Simulation summary

With r2SCAN meta-GGA, we obtain for Sb1 Sc6 Sn2 (#189) an optical dielectric constant (real part, 633 nm) of 3.6 and an imaginary part of the dielectric constant at a wavelength of 633 nm of 17. Calculations on BaNi6Ga12 (R-3m) with r2SCAN meta-GGA yield an optical dielectric constant (real part, 633 nm) of -6.7 and an imaginary part of the dielectric constant at a wavelength of 633 nm of 26.